DFT-PBEsol predicts that the (110) surface of Rh3Ni in Pmmm (4.3 Å film) has an average nearest-neighbor distance ⟨dNN⟩ of 2.551 Å, a film thickness measured between the outermost atomic centers of 2.088 Å and a shortest nearest-neighbor distance of 2.528 Å.

DFT (r2SCAN) gives the (110) surface of Sc2Ag2Al in Cmmm (4.2 Å film) an average nearest-neighbor distance ⟨dNN⟩ of 2.845 Å, a film thickness measured between the outermost atomic centers of 2.932 Å and a shortest nearest-neighbor distance of 2.839 Å.

PBEsol+DMFT predicts that a substitutional Mn impurity at the Cd site in cadmium cyanamide in R-3m (25% Mn substitution) has a long-time d-shell moment in the paramagnet (maximum over sites) of 4.803 Bohr magnetons and a largest instantaneous d-shell magnetic moment of 4.824 Bohr magnetons.

hybrid DFT (HSE06) gives a two-dimensional (2D) nanosheet of Hf3ZrSeTe7 a conduction band minimum below the vacuum level of 4.7 eV.

DFT-PBEsol gives SrPdAl3 in I4mm an E_f of -0.5 eV/atom.

DFT (r2SCAN) gives Sr3NiAl3Ge2 in P31m a unit-cell parameter a of 7.205 Å and a c lattice constant of 4.520 Å.

DFT-PBEsol gives the (10-11) surface of Cu2SnP2 in P-3m1 (8.8 Å film) a γ_surf of 0.6 J/m².

hybrid DFT (HSE06) gives a neutral B interstitial defect in Sc2GeSe in R-3m (28-atom host supercell) a DOS within ~0.4 eV of EF of 0.170 states/eV per atom.